Computed values

compound, symmetry, case, method, result
Pt2ErSi2, I4/mmm, -, DFT-r2SCAN, density 11.72 g/cm³; DOS at the Fermi level 0.315 per eV per atom
AlNaGe2O6, P1, -, DFT-r2SCAN, density 3.03 g/cm³; energy above the convex hull of competing phases 53 meV atom⁻¹; crystal binding energy relative to isolated atoms 5.15 eV per atom
TaHgF7, Cmcm, -, DFT-r2SCAN, density 5.27 g/cm³; energy above the convex hull of competing phases 6 meV atom⁻¹; crystal binding energy relative to isolated atoms 4.48 eV per atom
Ba2Pd2Cd, Immm, -, DFT-r2SCAN, density 7.10 g/cm³; energy above the convex hull of competing phases 31 meV atom⁻¹; crystal binding energy relative to isolated atoms 3.21 eV per atom; DOS at the Fermi level 0.73 per eV per atom
KInClF3, Cmcm, -, r2SCAN+rVV10, density 3.22 g/cm³; energy above the convex hull of competing phases 81 meV atom⁻¹; crystal binding energy relative to isolated atoms 3.86 eV per atom
CeSr2O4, Pbam, -, DFT-r2SCAN, density 5.51 g/cm³; energy above the convex hull of competing phases -36 meV atom⁻¹; crystal binding energy relative to isolated atoms 6.04 eV per atom
Bi2Mg, Cmce, no spin, DFT-r2SCAN, density 7.63 g/cm³; crystal binding energy relative to isolated atoms 2.12 eV per atom; DOS at the Fermi level 0.439 per eV per atom
Mg3Te2I2, P-4m2, -, r2SCAN+rVV10, density 3.77 g/cm³; energy above the convex hull of competing phases 33 meV atom⁻¹; crystal binding energy relative to isolated atoms 2.99 eV per atom